{"formula": "vacuum-separated Hf0.5Zr0.5O2 (-101) slab containing 8 cation layers and constructed from the monoclinic structure (space group P21/c)", "case": "alternating Hf and Zr planes, 1 O replaced by NH per 35 Å² cell on each surface", "xc": "r2SCAN+rVV10", "remark": "not checked against measurements", "surface stress along the cell's 5.21 Å edge (positive if tensile) [N/m]": -1.88, "surface stress perpendicular to the cell's 5.21 Å edge (positive if tensile) [N/m]": 4.44, "magnitude of the shear surface stress along the cell's 5.21 Å edge [N/m]": 0.01}